formula, space group, case, theory, remark, result
HfNi3, No. 194, -, DFT-PBEsol, -, mean density of states in a window of roughly ±0.4 eV centred on EF 0.385 states/eV per atom
Nb3SnS8, -, two-dimensional crystal, WC, -, mean density of states in a window of roughly ±0.4 eV centred on EF 0.454 states/eV per atom
CaIn, I4/mmm, -, vdW-DF-cx, -, mean density of states in a window of roughly ±0.4 eV centred on EF 0.445 states/eV per atom
AgIr3, No. 221, -, DFT-r2SCAN, -, mean density of states in a window of roughly ±0.4 eV centred on EF 1.397 states/eV per atom
Ge3Si2C, No. 156, "Mg dopant on a Si site (Mg_Si) (next to 4 Ge), 1 of 8 replaced", DFT-PBEsol, -, mean density of states in a window of roughly ±0.4 eV centred on EF 0.207 states/eV per atom
Hf4TiCN4, Cm, "neutral Hf vacancy (site 4 of 4), 30-atom cell", DFT-PBE, "doubtful: the average over energy may be far from the value at the Fermi level itself, and can even change the other way", mean density of states in a window of roughly ±0.4 eV centred on EF 0.269 states/eV per atom
zirconium triselenide, No. 11, "neutral Zr monovacancy (V_Zr), 32-atom supercell", r²SCAN+rVV10, -, mean density of states in a window of roughly ±0.4 eV centred on EF 0.304 states/eV per atom
Fe6Co6PtNi, No. 99, -, DFT-r2SCAN, -, mean density of states in a window of roughly ±0.4 eV centred on EF 0.545 states/eV per atom; spin polarization near EF -51.95 %; maximum local spin moment 3.107 Bohr magnetons
PdPtSiGe, No. 26, -, LAK, -, mean density of states in a window of roughly ±0.4 eV centred on EF 0.250 states/eV per atom
Nb2CN, P-6m2, -, DFT-r2SCAN, -, mean density of states in a window of roughly ±0.4 eV centred on EF 0.478 states/eV per atom
cubic Laves phase HfZn2, -, "vanadium dopant on a Hf site, 1 of 8 replaced", DFT (LDA), -, mean density of states in a window of roughly ±0.4 eV centred on EF 0.777 states/eV per atom; spin polarization near EF -11.84 %; net μ_spin per cell 3.453 Bohr magnetons; maximum local spin moment 2.364 Bohr magnetons
nonacobalt octasulfide, No. 139, "P dopant on a S site (P_S) (4-fold site), 1 of 16 replaced", LAK, -, mean density of states in a window of roughly ±0.4 eV centred on EF 0.446 states/eV per atom
Zr3Ti2Si3, P63/mcm, -, rev-vdW-DF2, -, mean density of states in a window of roughly ±0.4 eV centred on EF 0.594 states/eV per atom
gray antimony (Sb), -, "neutral interstitial N atom (N_i), 32-atom supercell", vdW-DF-C09, -, mean density of states in a window of roughly ±0.4 eV centred on EF 0.315 states/eV per atom
ordered Si2.5Ge0.5C2, No. 1, -, TPSS, -, mean density of states in a window of roughly ±0.4 eV centred on EF 0.110 states/eV per atom
MoVS3Se, P3m1, "Nb substituting for V, 1 in 4", vdW-DF, -, mean density of states in a window of roughly ±0.4 eV centred on EF 0.260 states/eV per atom; spin polarization near EF -14.71 %; net μ_spin per cell 3.217 Bohr magnetons; maximum local spin moment 0.890 Bohr magnetons